Calculated properties

1. Ag$_{2}$ZnIn$_{2}$S$_{5}$ (space group Cm, #8): r2SCAN principal component of the electric field gradient at the zinc site 3.26 ×10²¹ V/m², (V$_{xx}$ − V$_{yy}$)/V$_{zz}$ at the Zn site 0.97, absolute value of eQV_zz/h at the zinc nucleus 9.62 MHz, highest Zn NQR frequency 2.56 MHz
2. Sc$_{2}$FeRu$_{3}$ (space group R-3m, #166): r2SCAN 11 component of the elastic stiffness tensor in Voigt notation 264 GPa, 12 component of the elastic stiffness tensor in Voigt notation 168 GPa, 13 component of the elastic stiffness tensor in Voigt notation 117 GPa, 33 component of the elastic stiffness tensor in Voigt notation 274 GPa, 44 component of the elastic stiffness tensor in Voigt notation 50.8 GPa, 14 component of the elastic stiffness tensor in Voigt notation 12.6 GPa
3. Zr$_{2}$IrAl$_{8}$ (space group P4/mmm, #123): r2SCAN volume-normalized absorption cross section of a small nanosphere in water (400–700 nm) 15 μm²/μm³, volume-normalized absorption cross section of a small nanosphere in water (700–1350 nm) 6.6 μm²/μm³
4. Tl$_{2}$Sn$_{2}$Si$_{2}$O$_{7}$ (space group P-3m1, #164): r2SCAN 11 component of the elastic stiffness tensor in Voigt notation 132 GPa, 12 component of the elastic stiffness tensor in Voigt notation 55.7 GPa, 13 component of the elastic stiffness tensor in Voigt notation 21.3 GPa, 33 component of the elastic stiffness tensor in Voigt notation 53.0 GPa, 44 component of the elastic stiffness tensor in Voigt notation 13.7 GPa, 14 component of the elastic stiffness tensor in Voigt notation -2.1 GPa